DFT results

crystal; symmetry; system; method; energy of cleavage [J m⁻²]
epsilon-InSe; P-6m2; sheet, 2 layers; PBE+D3; 0.29
2H-WTe2; P63/mmc; sheet, 2 layers; optB88-vdW; 0.40
CdZnCl4; C2/m; sheet, layer count 2; PBE+D3(BJ); 0.21
Hf2ZrTiN4Br4; Fmm2; sheet, number of layers: 1; PBE+D3(BJ); 0.26